According to DFT (r2SCAN), Y-doped polar orthorhombic HfO2 (Pca2₁) with Y on 12.5% of cation sites and charge-compensating vacancies on 3.12% of O sites (zero pressure, one Hf28Y4O62 SQS) (remark: not checked against measurements) has an ε_∞ (mean) of 4.56. According to DFT (PBEsol), Hf0.5Zr0.5O2 in the tetragonal P42/nmc structure with Gd replacing 6.25% of the cations, charge-balanced by vacancies on 1.56% of the O sites (+1% biaxial strain relative to the polar phase's (001) plane, lowest-energy orientation for this phase, one Hf15Zr15Gd2O63 SQS cell) (remark: not checked against measurements; the tetragonal cell is distorted, and is tetragonal only on average) has an ε_∞ (mean) of 5.20.